Relaxed structures from a DFT study of Ca on Ga's site next to Hf on Ga's site in Ga2O3 (C2/m); on the Ga site with 6 O at a mean 2.00 Å and the Ga site with 6 O at a mean 2.00 Å

They can include metastable forms, forms that only their symmetry keeps from distorting, and reference structures, such as a clean host or a free molecule. Many lattices were held, and may come from another functional. Learned potentials proposed many of the starting structures, and made any amorphous part.

A supercell with the defect (1 Ca, 66 Ga, 1 Hf and 102 O atoms, charge +1, net moment 1 μB), relaxed in HSE06:
170
Lattice="-3.3507 -4.5598 -11.2842 -1.3888 -12.1593 5.641 -10.8679 6.0797 -5.6454" pbc="T T T"
Ga -13.52 1.512 -15.265
O -13.041 -4.567 -13.501
O -13.049 -1.522 -13.498
O -13.044 1.53 -13.497
Ga -10.177 -3.05 -12.955
Ga -10.158 -0.007 -12.954
O -9.176 -4.564 -12.656
O -9.187 -1.536 -12.648
Ga -13.398 -6.079 -12.341
Ga -13.391 -3.043 -12.348
Ga -13.372 0.005 -12.346
O -11.503 -6.091 -11.661
O -11.516 -3.041 -11.661
O -11.501 0.006 -11.659
O -5.38 -4.564 -11.641
O -7.428 -6.088 -10.969
O -13.577 -7.612 -10.944
O -13.577 -4.56 -10.949
O -7.435 -3.059 -10.93
O -13.569 -1.513 -10.939
Ga -11.728 -10.671 -10.26
Ga -11.711 -7.609 -10.255
Ga -11.703 -4.54 -10.275
Ga -11.7 -1.5 -10.253
Ga -5.554 -6.086 -10.221
Ga -5.529 -3.049 -10.236
Ga -11.693 1.527 -10.23
Ga -8.854 -9.176 -9.885
O -9.78 -7.615 -9.864
O -3.646 -6.086 -9.902
O -9.799 -4.53 -9.935
O -9.8 -1.497 -9.926
O -9.786 1.513 -9.925
Ga -8.802 -6.058 -9.75
Ga -8.805 -3.003 -9.693
Ga -8.806 0.004 -9.601
O -12.097 -6.058 -9.158
O -12.04 -12.173 -9.075
O -12.075 -9.154 -9.133
O -5.868 -4.556 -9.077
O -12.065 -3.02 -9.11
O -5.877 -1.541 -9.068
O -12.04 0.009 -9.079
O -12.014 3.053 -9.075
O -5.922 -7.61 -9.043
O -8.277 -9.476 -8.093
O -8.248 -5.907 -8.03
O -8.345 -2.91 -7.906
O -8.346 -12.23 -7.815
O -8.331 0.045 -7.841
Ga -11.761 -6.08 -7.372
Ga -5.439 -13.682 -7.297
Ga -5.413 -10.651 -7.294
Ga -11.675 -9.145 -7.349
Ga -5.371 -7.598 -7.274
Ga -5.37 -4.551 -7.316
Ga -11.667 -2.992 -7.334
Ga -5.439 -1.517 -7.295
Ga -11.579 0.016 -7.306
Ga -11.563 3.047 -7.302
O -10.556 -10.612 -7.065
O -10.815 -7.586 -7.126
O -10.715 -4.56 -7.076
O -4.437 -12.171 -7.029
O -4.418 -9.139 -7.029
O -4.404 -6.068 -7.025
O -4.426 -3.018 -7.011
O -10.605 -1.517 -7.022
O -10.584 1.526 -7.011
O -10.576 4.562 -7.02
Ga -8.66 -13.745 -6.683
Ca -8.705 -7.67 -6.75
Hf -8.706 -4.518 -6.728
Ga -2.533 -3.035 -6.679
Ga -8.691 -1.424 -6.67
Ga -8.673 1.556 -6.68
Ga -8.681 -10.806 -6.555
O -6.766 -13.696 -5.991
O -6.763 -10.674 -6.017
O -12.93 -9.146 -5.987
O -12.957 -6.053 -5.971
O -6.71 -4.52 -6.014
O -6.785 -1.511 -6.007
O -6.777 1.523 -6
O -6.62 -7.612 -5.911
O -2.701 -4.563 -5.286
O -8.848 -2.951 -5.254
O -2.697 -1.517 -5.277
O -8.84 0.021 -5.275
O -8.836 3.038 -5.28
O -8.832 -12.236 -5.232
O -8.802 -9.328 -5.221
O -8.812 -5.956 -5.199
Ga -6.903 -12.19 -4.563
Ga -6.908 -9.142 -4.576
Ga -13.054 -7.595 -4.593
Ga -6.898 -6.114 -4.561
Ga -6.904 -3.01 -4.578
Ga -6.937 0.011 -4.593
Ga -6.946 3.035 -4.592
O -5.012 -15.202 -4.265
O -4.998 -12.176 -4.265
O -11.119 -7.603 -4.311
O -11.163 -4.537 -4.295
O -5.009 -3.031 -4.263
O -11.191 -1.492 -4.263
O -5.032 -0.001 -4.268
O -11.165 1.527 -4.262
O -5 -9.145 -4.239
O -5.004 -6.083 -4.236
Ga -4.016 -13.693 -3.967
Ga -4.011 -10.658 -3.964
Ga -10.166 -9.144 -3.979
Ga -4.026 -7.615 -3.984
Ga -10.189 -6.061 -3.955
Ga -4.028 -4.558 -3.993
Ga -10.206 -3.007 -3.961
Ga -4.029 -1.51 -3.991
Ga -10.177 0.011 -3.976
Ga -10.166 3.041 -3.98
O -7.243 -4.545 -3.459
O -7.231 -10.671 -3.425
O -7.298 -7.619 -3.417
O -7.267 -1.509 -3.437
O -7.289 1.516 -3.438
O -3.543 -13.671 -2.195
O -3.562 -10.648 -2.185
O -9.721 -9.111 -2.207
O -3.571 -7.613 -2.202
O -9.712 -6.069 -2.198
O -3.551 -4.56 -2.228
O -9.702 -3.038 -2.212
O -3.555 -1.523 -2.227
O -3.566 1.491 -2.213
Ga -6.83 -4.552 -1.687
Ga -6.816 -1.521 -1.669
Ga -6.822 -10.639 -1.648
Ga -6.828 -7.595 -1.647
O -5.839 -12.162 -1.358
O -5.842 -9.115 -1.357
O -5.834 -6.068 -1.378
O -11.964 -4.558 -1.386
O -5.828 -3.042 -1.351
Ga -10.062 -7.595 -1.057
Ga -3.91 -6.086 -1.086
Ga -10.06 -4.553 -1.05
Ga -3.895 -3.041 -1.098
Ga -3.905 -0.02 -1.069
Ga -3.952 -12.16 -1.021
Ga -3.947 -9.122 -1.031
O -8.18 -7.609 -0.368
O -2.042 -6.073 -0.353
O -8.156 -4.557 -0.379
O -2.069 -9.096 -0.345
O -2.029 -3.038 -0.349
O -10.238 -6.095 0.345
O -4.072 -4.553 0.295
O -4.111 -10.623 0.376
O -4.111 -7.577 0.381
Ga -2.194 -4.546 1.05
Ga -2.22 -10.629 1.064
Ga -2.234 -7.586 1.055
O -6.471 -6.135 1.321
O -6.432 -9.123 1.386
Ga -5.445 -10.639 1.666
Ga -5.436 -7.615 1.693
O -2.523 -12.16 2.213
O -2.556 -9.107 2.216
O -2.59 -6.045 2.227
Ga -2.084 -12.158 3.988
